Computed values

PBE0-D3(BJ) on r²SCAN+rVV10 geometries run on amorphous Ta2O5, reaction Ta-O + CH3OH → Ta-OCH3 + H-O of one molecule with one Ta-O bond, at one 2.03 Å bond picked as typical, with the attacked Ta bonded to 6 O, and the leaving O to 3 Ta at angles of 130° and 135° to the bond (remark: the same calculation in r2SCAN+rVV10 missed its lab check on reaction energies; a learned potential made the glass; other bonds change too; the search is unsure in glasses with a metal; the attacked bond doesn't fully break) finished: reaction energy relative to the gas-phase molecule and the pristine glass (negative = exothermic) = 1.20 eV
RPBE//rev-vdW-DF2 run on the reaction SiH2OC(CH3)(CHC(CH3)(O))* → acac* + SiH2* on Co/Si-terminated CoSi2(110), acac: acetylacetonate (remark: not checked against measurements) finished: Δ_rE for separately adsorbed species = 0.01 eV
rev-vdW-DF2//r²SCAN+rVV10 run on β-Si3N4(0001) with 6.0 OH and 6.0 NH per nm², etch step (*N)2(*NH)SiF + HF(g) + NH3(g) → (*N)2SiF2···*NH2 + NH3(g) (HF adding across the Si-N back bond (to *NH), with NH3 as the proton's relay), 1.50 nm² cell (remark: not checked against measurements; the surface is metastable, as it has a lower form) finished: reaction energy ΔE = E(separated products) − E(separated reactants) = 0.30 eV, reaction energy with products still adsorbed, relative to the separated reactants = -0.58 eV, desorption energy of the product molecule = 0.88 eV
rev-vdW-DF2 run on the reaction NH3* + F* → NH2* + HF* on Al/Cu-terminated θ-CuAl2(101) (remark: not checked against measurements) finished: Δ_rE for separately adsorbed species = 1.20 eV
RPBE//rev-vdW-DF2 run on reaction Ir(C2H4)2(Cp)* → Ir(cyclo[CCHCHCHCH])(C2H4)2* + H* on Ir(100) (remark: this method puts whole depositions too far uphill; an adsorbate's ring lies on the surface, and has nearly left its metal) finished: Δ_rE for separately adsorbed species = -2.55 eV
r²SCAN+rVV10//rev-vdW-DF2 run on the reaction CCHCHCHCCHCHC* + O* → CCHCHCCCHCHC* + OH* on Pt(111) (remark: not checked against measurements) finished: Δ_rE for separately adsorbed species = 0.19 eV
rev-vdW-DF2 run on bond scission in SiCl2CH3* to give CH3* and SiCl2* on NiSi(010) with a mixed Ni–Si termination (axis convention b < a < c) (remark: not checked against measurements) finished: Δ_rE for separately adsorbed species = -0.51 eV
r²SCAN+rVV10//rev-vdW-DF2 run on reaction Hf(MeCp)2(NH3)* → Hf(MeCp)2(NH2)* + H* on Hf/N-terminated HfN(100) (remark: this method puts whole depositions too far uphill) finished: Δ_rE for separately adsorbed species = -2.21 eV
optB88-vdW//rev-vdW-DF2 run on the reaction CH2CHCHCH2* + O* → CH2CHCHCH* + OH* on Rh(100) (remark: not checked against measurements) finished: Δ_rE for separately adsorbed species = 0.03 eV
r²SCAN on r²SCAN+rVV10 geometries run on Si-rich a-SiN:H with 13 at.% H (Si52N56H16 model), reaction Si-H + HCl → Si-Cl + H2 of one molecule with one Si-H bond, for one typical 1.48 Å Si–H bond, with the attacked Si bonded to 1 H, 2 N and 1 Si, and the leaving H to 1 Si (remark: the same calculation in r2SCAN+rVV10 missed its lab check on reaction energies; the glass is a bond-switching model) finished: reaction energy (relative to the gas-phase molecule and pristine glass, by-product in the gas phase, negative if exothermic) = -0.12 eV
optB88-vdW//rev-vdW-DF2 run on HCOOH* → HCO* + OH* on C2H5-precovered Ru(10-15) (5.9 C2H5/nm²), cell cross-section 1.35 nm^2 (remark: not checked against measurements; the layer rearranges into a higher form than its reference, and a lower one may exist; the layer rearranges into a lower form than its reference; the layer has a lower arrangement that the search missed; the search may have missed a lower arrangement of the layer) finished: Δ_rE for separately adsorbed species = -0.77 eV
r²SCAN+rVV10 run on hydroxylated m-ZrO2(-111) slab carrying 4.5 bridging OH groups per square nanometre, reaction O-Zr(NMe2)3* + O → O-Zr(NMe2)2(NMeCH2)* + OH (hydrogen abstraction by a radical; following O-H* + Zr(NMe2)4 → O-Zr(NMe2)3* + HNMe2; the grafted Zr is bonded to two O of the surface), slab area 1.33 nm² per cell (remark: not checked against measurements) finished: reaction energy after byproduct desorption, relative to the separated reactants = -0.84 eV
r²SCAN+rVV10//rev-vdW-DF2 run on the reaction Si3H8* → SiH3SiH2SiH2* + H* on Si-terminated C54-TiSi2(111) precovered with 4.4 CH3CH(CH3)O per nm², 1.36 nm² cell (remark: not checked against measurements; the surface itself rearranges; the layer rearranges into a lower form than its reference; an adsorbed state may be short-lived; it may split as it lands; the layer rearranges into a higher form than its reference, and a lower one may exist; the layer has a lower arrangement that the search missed; the search may have missed a lower arrangement of the layer) finished: Δ_rE for separately adsorbed species = 0.32 eV
HSE06-D3(BJ)//r²SCAN+rVV10 run on bixbyite-structured In2O3 (111) surface without adsorbates, etch step *OH + *OH → *O + H2O(g) (H2O forming from OH and a neighbouring OH; once the site has reacted with 2 HF), supercell cross-section 1.78 nm² (remark: not checked against measurements; other bonds change too; the initial surface may have a lower form) finished: reaction energy (to the separated products, at the best site found) = 1.76 eV
HSE06-D3(BJ)//r²SCAN+rVV10 run on hydroxylated α-Al2O3(0001) surface (15.3 bridging OH nm⁻²), reaction O-H* + O-TaCl4* → (O)2TaCl3* + HCl (later ligand exchange; following O-H* + TaCl5 → O-TaCl4* + HCl; the grafted Ta is bonded to one O and two OH of the surface), periodic surface cell, 1.37 nm² (remark: not checked against measurements) finished: reaction energy ΔE_r to the isolated products = 0.79 eV, reaction energy including product desorption, at the best site found = 0.60 eV, ΔE_rxn (adsorbed products, before desorption) = 0.37 eV, desorption energy E_des (gaseous product) = 0.42 eV
r²SCAN+rVV10 run on vitreous CaMgSi2O6, reaction Ca-O + NH3 → Ca-NH2 + H-O of one molecule with one Ca-O bond, average of 3 typical bonds (remark: this method missed its lab check on reaction energies; a learned potential made the glass; the search is unsure in glasses with a metal; many such bonds gave no path; at some sites the attacked bond doesn't fully break; at some sites it includes a lasting rearrangement of the glass) finished: reaction energy relative to the gas-phase molecule and the pristine glass (negative = exothermic) = 1.53 eV
ωB97M-V//r²SCAN+rVV10 with a CCSD(T) cluster correction run on 2×1-reconstructed Ge(001), otherwise H-terminated, reaction SiCl3* + H* → SiCl2* + HCl(g) (elimination from an adsorbed fragment; the group's Cl leaves with the other site's H, and its Si atom bonds to that site) at the two atoms of one dimer (Ge-SiCl3 and Ge-H), periodic surface cell, 2.56 nm² (remark: not checked against measurements) finished: reaction energy ΔE_r to the isolated products = 2.21 eV, ΔE_rxn (adsorbed products, before desorption) = 1.95 eV, desorption energy E_des (gaseous product) = 0.26 eV
optB88-vdW//rev-vdW-DF2 run on the reaction Al(C2H5)(acac)* → Al(acac)* + C2H5* on Al-terminated Ni2Al3(10-11), acac: acetylacetonate (remark: this method puts whole depositions too far uphill) finished: Δ_rE for separately adsorbed species = 0.27 eV
RPBE//r²SCAN+rVV10 run on Cl-terminated Si0.5Ge0.5(100)-(2×1) with one Cl per dimer atom, etch step (*Si)SiCl3 → *SiCl + SiCl2(g) (SiCl2 leaving; once the site has reacted with 2 Cl2), the Si atom with initial neighbours Cl 2.05 Å, Cl 2.05 Å, Cl 2.06 Å, Si 2.46 Å, cleaving both its 2.06 Å and its 2.46 Å bond, 1.22 nm² slab cell (remark: not checked against measurements; includes the strain of a crowded layer; may include the relief of strain in an etched pit; one random arrangement of the alloy) finished: ΔE to the adsorbed products, before desorption = 0.10 eV
r²SCAN on r²SCAN+rVV10 geometries run on vitreous WO3, reaction W-O + H2O → W-OH + H-O of one molecule with one W-O bond, for one 2.06 Å W–O bond chosen for its low-energy transition state, attacked W coordinated by 6 O, leaving O by 2 W, W–O–W angle 105° (remark: the same calculation in r2SCAN+rVV10 missed its lab check on reaction energies; a learned potential made the glass; other bonds change too; its cells are open ones, with large voids; the search is unsure in glasses with a metal; the molecule falls apart with no barrier; includes a lasting rearrangement of the glass) finished: reaction energy relative to the gas-phase molecule and the pristine glass (negative = exothermic) = -0.61 eV
r²SCAN on r²SCAN+rVV10 geometries run on vitreous La2O3, reaction La-O + HBr → La-Br + H-O of one molecule with one La-O bond, minimum over the sampled bonds of this type (remark: the same calculation in r2SCAN+rVV10 missed its lab check on reaction energies; a learned potential made the glass; the search is unsure in glasses with a metal; the attacked bond doesn't fully break) finished: reaction energy relative to the gas-phase molecule and the pristine glass (negative = exothermic) = -2.45 eV
optB88-vdW//rev-vdW-DF2 run on reaction C2H6* → 2 CH3* on Al-terminated D023-ZrAl3(110) (remark: not checked against measurements) finished: Δ_rE for separately adsorbed species = -0.01 eV
rev-vdW-DF2 run on reaction Al(dmap)Cl* → AlCl* + dmap* on Al/Cu-terminated η2-CuAl(001) (axes b < c < a), dmap: 1-dimethylamino-2-propoxide (remark: this method puts whole depositions too far uphill) finished: Δ_rE for separately adsorbed species = 0.53 eV
RPBE//rev-vdW-DF2 run on reaction H2* → 2 H* on Al-terminated Al3Ti(110) precovered with 17.1 Al per nm², cell cross-section 1.4 nm^2 (remark: not checked against measurements) finished: Δ_rE for separately adsorbed species = 0.32 eV
r²SCAN+rVV10//rev-vdW-DF2 run on reaction Ni(iPr-dad)* + O* → Ni* + CH3CH(CH3)NCH(O)CHNCH(CH3)CH3* on Ni(111), iPr-dad: 1,4-diisopropyl-1,4-diazabutadiene (remark: this method puts whole depositions too far uphill) finished: Δ_rE for separately adsorbed species = 1.25 eV
r²SCAN+rVV10//rev-vdW-DF2 run on dissociation of adsorbed CHCCHCC into adsorbed CCCHCC and H on the Al/Ru-terminated RuAl(110) surface (remark: not checked against measurements; the slab's lower magnetic state isn't used) finished: Δ_rE for separately adsorbed species = 0.17 eV
RPBE//r²SCAN+rVV10 run on clean Si(001)-(2×1), reaction Bi (second layer) + Si (top layer) → Bi (top layer) + Si (second layer) (direct exchange between the top two layers; the two bonded atoms swap places directly, with no adatom or vacancy to help), periodic surface cell, 2.36 nm² (remark: not checked against measurements) finished: reaction energy, E(products) − E(reactants) = -1.49 eV
r²SCAN+rVV10//rev-vdW-DF2 run on the reaction SiH3Cl* → SiH2Cl* + H* on Co/Si-terminated CoSi(100) precovered with 2.6 acac per nm², 1.56 nm² cell, acac: acetylacetonate (remark: not checked against measurements; the slab's lower magnetic state isn't used) finished: Δ_rE for separately adsorbed species = -0.53 eV
rev-vdW-DF2 run on reaction SiH3CH3* → CH3* + SiH3* on Ni-terminated δ-Ni2Si(100) (axes b < a < c) precovered with 2.9 CH2CHCH2 per nm², cell cross-section 1.05 nm^2 (remark: not checked against measurements; the layer rearranges into a higher form than its reference, and a lower one may exist) finished: Δ_rE for separately adsorbed species = 0.37 eV
rev-vdW-DF2 run on SiH2Cl2* → SiHCl2* + H* step on Si-terminated t-WSi2(112) at a N(CH3)2 precoverage of 4.0 nm⁻², cell cross-section 1.24 nm^2 (remark: not checked against measurements) finished: Δ_rE for separately adsorbed species = -0.58 eV
RPBE//rev-vdW-DF2 run on CH2CC* → CH2* + C2* on Si/Ti-terminated Ti5Si3(0001) (remark: not checked against measurements; the program warned about an electronic state; an adsorbed atom has sunk below the surface) finished: Δ_rE for separately adsorbed species = -1.16 eV
ωB97M-V//r²SCAN+rVV10 run on bare bixbyite Y2O3(111), etch step (*Br)2(*O)2(*OH)3YBr → the surface without it + YBr3(g) (YBr3 leaving; once the site has reacted with 3 HBr), 1.94 nm² cell (remark: not checked against measurements) finished: overall reaction energy to the desorbed products = 6.16 eV